Simulation summary

Ag9ZnAl2 (P4/mmm), copper-for-silver substitution (site 3 of 4), 1 in 18; r2SCAN; mean density of states in a window of roughly ±0.4 eV centred on EF: 0.277 states/eV per atom
Ba3Ni2O6 (I4/mmm); HSE06; mean density of states in a window of roughly ±0.4 eV centred on EF: 0.220 states/eV per atom; near-EF spin polarization: 82.09 %; largest local magnetic moment (spin contribution): 1.203 Bohr magnetons
antiperovskite Ti3AlC, arsenic-for-aluminum substitution, 14.3% As; LDA; mean density of states in a window of roughly ±0.4 eV centred on EF: 0.787 states/eV per atom
Sr2CaLaIr (P4/mmm); r²SCAN+SOC; mean density of states in a window of roughly ±0.4 eV centred on EF: 0.751 states/eV per atom